DFT results

NiCo5Ge4 (Pm)
functional: r2SCAN
density of states within about 0.2 eV of the Fermi energy: 0.572 states/eV per atom
degree of spin polarisation around EF: -28.42 %
largest atomic spin magnetic moment: 1.430 Bohr magnetons